Simulation summary

HSE06 hybrid DFT gives Sn on Te's site in free-standing monolayer 2H-MoTe2 (remark: such values missed their lab check) a trap level Et − Ev (-1/0) of 0.94 eV, a trap depth Ec − Et (-1/0) of 0.63 eV and a vacuum-aligned ε(0/-1) of -4.28 eV.
r2SCAN with HSE06 band edges + a polaron self-interaction correction predicts that gadolinium at the silicon position in sinoite (Si₂ON₂) (remark: the host's gap may be too narrow; the carriers probably lie mostly on the host's atoms; this method missed its lab check; 4f levels left out) has a trap level Et − Ev (-1/0) of 1.68 eV and a trap depth Ec − Et (-1/0) of 4.93 eV.
DD-RSH-CAM gives beryllium at the carbon position in 4H-SiC (substitutional site 2a, coordination number 4 with Si ligands, mean bond length at the site 1.89 Å) (remark: a charge may not be stable) a trap level Et − Ev (0/+1) of 1.26 eV and a trap depth Ec − Et (0/+1) of 2.08 eV.
DD-r2SCAN predicts that a gold–aluminum defect pair (Au(Si)–Al(Si)) in diamond cubic Si (overall spin moment 1 μB when the defect charge is -1, 0 μB when it is -2) has a trap level Et − Ev (-2/-1) of 1.01 eV and a trap depth Ec − Et (-2/-1) of 0.14 eV.
r2SCAN+rVV10 predicts that Zr_N in freestanding 1L ZrNCl (β phase) (remark: a shallow level, mostly set by the cell's size; depends on the cell's size; the same atoms are lower as another defect; such values missed their lab check) has a trap level Et − Ev (0/+1) of 1.88 eV, a trap depth Ec − Et (0/+1) of 0.31 eV and a vacuum-aligned ε(+1/0) of -5.07 eV.
r2SCAN+rVV10 + SOC predicts that freestanding 1T-SnS₂ monolayer with one N adatom (remark: the same atoms are lower as another defect; such values missed their lab check) has a trap level Et − Ev (+1/+2) of -0.26 eV, a trap depth Ec − Et (+1/+2) of 2.21 eV, a vacuum-aligned ε(+2/+1) of -7.37 eV, a trap level Et − Ev (0/+1) of 0.57 eV, a trap depth Ec − Et (0/+1) of 1.38 eV and a vacuum-aligned ε(+1/0) of -6.54 eV.
DD-r2SCAN predicts that nitrogen in an interstitial position in m-HfO₂ (overall spin moment 1 μB when the defect charge is +2, 0 μB when it is +1) has a trap level Et − Ev (+1/+2) of 2.49 eV and a trap depth Ec − Et (+1/+2) of 4.09 eV.
rev-vdW-DF2 predicts that freestanding 1T-PtSe₂ monolayer with one Hf adatom (remark: depends on the cell's size; the same atoms are lower as another defect; such values missed their lab check) has a trap level Et − Ev (-1/0) of 1.99 eV, a trap depth Ec − Et (-1/0) of -0.69 eV and a vacuum-aligned ε(0/-1) of -3.87 eV.